Simulation summary

Calculations on YCuOSe [P4/nmm] with SevenNet-0 (machine-learned potential) yield an elastic stiffness c44 of 12.60 GPa, a Voigt-Reuss-Hill Poisson ratio ν_VRH of 0.366, a longitudinal sound velocity v_l (polycrystalline) of 4.364 km s⁻¹, an isotropic aggregate V_S of 2.004 km s⁻¹ and a θ_D from elastic constants of 263.4 K.

Calculations on a (001) slab of SrPd5Bi2 (about 12 Å thick (on the ordered crystal's own axes), with Sb for the outermost Bi) with GGA-PBEsol yield a ⟨d_NN⟩ of 2.713 Å, a separation of the outermost nuclei along the surface normal of 10.83 Å and a shortest interatomic distance between a substituted site and the remainder of the film of 2.568 Å.

With GGA-PBEsol, we obtain for MnFe3 [P4/mmm] a density of electronic states g(E) within roughly 0.4 eV on either side of the Fermi level of 1.091 states/eV per atom, a spin polarisation in the vicinity of the Fermi level of 40.27 % and a largest atomic spin magnetic moment of 2.294 μB.

With r²SCAN, we obtain for a neutral Ga vacancy in SrRh2Ga2 [I4/mmm] (25-atom cell, from the pure elements) a formation enthalpy of 2.9 eV.

Calculations on a neutral S vacancy (site 8 of 8) in Ta2NbWS8 [P3m1] (48-atom cell) with r2SCAN+rVV10 yield an average outward breathing displacement of the defect's nearest neighbours of -0.029 Å and a largest host-atom relaxation distance of 0.065 Å.

With BEEF-vdW, we obtain for ordered Fe5Ga0.5Al2.5 [C2] a density of electronic states g(E) within roughly 0.4 eV on either side of the Fermi level of 0.747 states/eV per atom, a spin polarisation in the vicinity of the Fermi level of -46.15 % and a largest atomic spin magnetic moment of 2.419 μB.

With PBEsol+SOC, we obtain for Mg8PSe7 [Immm] (close pair) (remark: doubtful: it includes the strain energy of another functional's geometry) a pair interaction energy E_int (negative values indicate attraction) of -1.124 eV.

Calculations on Sn6Se5 [C2/m] with HSE yield a density of electronic states g(E) within roughly 0.4 eV on either side of the Fermi level of 0.275 states/eV per atom.

Calculations on the (10-10) face of Ti3Ru2Sn3 [P-62m] (12.6 Å film) with MACE-MPA-0 (machine-learned potential) yield a γ_surf of 1.6 J/m2.

Calculations on the (100) face of LaIrAuGa2 [P4/nmm] (8.6 Å film) with LDA (remark: doubtful: it includes the strain energy of another functional's geometry) yield a γ_surf of 1.3 J/m2.

With HSE, we obtain for a neutral In vacancy defect (4-fold site) in In2CuAu3Sn3 [P3m1] (36-atom cell, from the pure elements) (remark: doubtful: it includes the strain energy of another functional's geometry) a formation enthalpy of 0.9 eV.

Calculations on HgSn3SbAs [P21/m] with GGA-PBEsol yield a frequency of the lowest Γ-point optical mode (negative values denote imaginary frequencies) of 18.17 1/cm.

Calculations on a F dopant on an O site in KLaTa2O6 [Fm-3m] (8.33% F) with r²SCAN yield a density of electronic states g(E) within roughly 0.4 eV on either side of the Fermi level of 0.271 states/eV per atom.

With HISS, we obtain for the (100) face of GdPd2Si [Pnma] (3.7 Å film) a magnetization M of 1.8 μB/atom.

Calculations on InAl2Ga2Sb5 [Imm2] with GGA-PBEsol yield an energy at which optical absorption first reaches 10 per micrometre of 1.498 eV, a reflectivity at 589 nm of 43.78 %, an index of refraction at 589 nm of 4.249, an extinction coefficient at 589 nm of 1.636, an index of refraction at 193 nm of 0.695 and an extinction coefficient at 193 nm of 2.125.

Calculations on a neutral Ge antisite on the Sc site in ScNbGe [I4/mmm] (30-atom cell, from the pure elements) with HSE (remark: doubtful: it includes the strain energy of another functional's geometry) yield a formation enthalpy of 2.5 eV.

Calculations on a Ba dopant on a Ca site in CaZr2TeO8 [Cmmm] (1 in 4) with HISS+SOC yield a theoretical largest eigenvalue gap in the neighborhood of the Fermi level of 4.832 eV and a theoretical electronic gap between occupied and empty levels of 4.832 eV.

With optB88-vdW, we obtain for a neutral S antisite on the As site (site 1 of 2) in Sc4As3S [Cmmm] (32-atom cell) a density of electronic states g(E) within roughly 0.4 eV on either side of the Fermi level of 0.316 states/eV per atom.

Calculations on the (100) face of Pt2AgZn2 [P4/mbm] (11.0 Å film) with HSE (remark: doubtful: it includes the strain energy of another functional's geometry) yield a γ_surf of 1.5 J/m2.

With GGA-PBEsol, we obtain for a neutral Ca vacancy defect in Ca2Ag [I4/mcm] (24-atom cell, Ag-rich) a formation enthalpy of 1.1 eV.

With LDA, we obtain for a neutral Pb vacancy in HgPbO3 [R-3] (40-atom cell) a theoretical electronic gap between occupied and empty levels of 0.000 eV.

Calculations on the (010) face of NbW2Mo3 [Cmmm] (9.5 Å film) with HSE yield a WF of 3.8 eV.

Calculations on the (100) face of BeZn3Te4 [I-42m] (11.9 Å film) with GGA-PBEsol yield an E_vac − E_VBM of 5.5 eV.

With r2SCAN+D3(BJ), we obtain for Na substituting for Se (site 2 of 2) in γ-InSe [R3m] (1 in 14) a lattice parameter along the a axis of 3.977 Å, a lattice constant c of 25.89 Å, an average distance from the dopant site to its 3 nearest neighbors of 2.923 Å and a per-atom volume change ΔV/V_0 of -0.315 %.